{"formula": "Ag2Ga2TeSe3", "sg": "Fmm2", "xc": "GGA-PBEsol", "energy of mixing from AgGaTe2 and AgGaSe2 in the P-4m2 structure [meV/atom]": 7.556}